DFT results

r²SCAN run on amorphous InGaZnO4 of low density (5.53 g/cm³), Zn atom (with a share of the trapped electrons; neighbours O at 2.01, 2.05 and 2.14 Å; nearest metal Ga at 2.42 Å; 3.24 Å from the defect) at interstitial H (charge -1; as a hydroxyl; nearest metals Zn at 2.4 Å, Zn at 2.6 Å, In at 2.8 Å, Zn at 3.2 Å and In at 3.3 Å) (remark: a learned potential made the glass; metals trap two of the electrons, and in HSE06 such forms are almost never as stable as charge +1) finished: additional s electron count in the atom's sphere compared with its defect-free value = 0.08
PBE0-D3(BJ) on r²SCAN+rVV10 geometries run on low-density non-crystalline SiO2, one CH4 molecule (remark: not checked against measurements; the glass is a bond-switching model) finished: energy of solution at the energetically preferred site (w.r.t. the free gas, negative means bound, median of 5 model cells) = -0.32 eV
harmonic transition-state theory on r²SCAN+rVV10//rev-vdW-DF2 run on CCHCCO* fragmentation step giving CCHC* + CO* on an Ru(10-15) slab (remark: the same calculation in rev-vdW-DF2 missed its lab check on barriers) finished: log10(kf/s⁻¹) at 200 °C = 9.4, log10(kf/s⁻¹) at 300 °C = 10.1, log10(kf/s⁻¹) at 400 °C = 10.7, log₁₀(k_−1/s⁻¹), reverse step, per site with θ = 1 for each reacting adsorbate, T = 300 °C = 2.4